amorphous SiO2 surface with Si-CH3 species at an areal density of 4.1 nm⁻², surface O atom (bonded to 2 Si, and to Hf of the adsorbate; 1.4 Å below the adsorbate-free surface's top heavy atom; one of 2 alike) beside intact adsorbed HfF4, coverage 0.69 per nm² by r²SCAN+rVV10 (remark: one small patch, and a learned potential made the glass) -> length of the O–Si bond 1.64 Å, d(O–Hf_ads) 2.40 Å
beta-Si3N4, O–Hf defect pair (O_{N}–Hf_{Si}), charge -3, C1 but nearly Cs symmetry by r2SCAN meta-GGA -> O-Si bond distance at the defect site 1.632 Å, net spin magnetic moment 0 μB
Si(100)-(2×1), with one OH and one H on each dimer, and every OH on the same side of the row, surface O atom (bonded to Si, and to Mo of the adsorbate; level with the adsorbate-free surface's top heavy atom; one of 2 alike) beside the adsorbed product of the step O-H* + O-MoO2Cl* → (O)2MoO2* + HCl (earlier: MoO2Cl2 binds at O-H and loses Cl as HCl), coverage 0.85 per nm² by r²SCAN+rVV10 (remark: the product may have lower forms) -> length of the O–Si bond 1.68 Å, d(O–Mo_ads) 1.88 Å